Simulation summary

r2SCAN+D3(BJ) gives VHfTaSe6 in R3 (remark: doubtful: it includes the strain energy of another functional's geometry) an E_f of -1.10 eV per atom.
r2SCAN+D3(BJ) predicts that Pt3TiTeSe7 in Cm, #8 has an E_f of -0.59 eV per atom.